At the r2SCAN level, neutral antisite K on the Sr sublattice in BrI$_2$KSr (Cmcm, #63) (30-atom cell, chemical potentials of the pure elements) shows a defect formation energy of 3.6 eV. According to PBEsol, neutral antisite In on the Ti sublattice in InPd$_6$Ti (P4/mmm, #123) (32-atom cell, chemical potentials of the pure elements) has a defect formation energy of 1.3 eV. According to HSE06, a neutral H interstitial in ScAgH4Cr2O10 (P-1) (36-atom cell, from the pure elements) has a defect formation energy of -1.0 eV. According to r2SCAN+SOC, a neutral N interstitial in Mg$_4$N$_8$Nb$_3$Zr (R$\bar{3}$m, #166) (32-atom cell, chemical potentials of the pure elements) (remark: doubtful: it includes the strain energy of another functional's geometry) has a defect formation energy of 3.3 eV.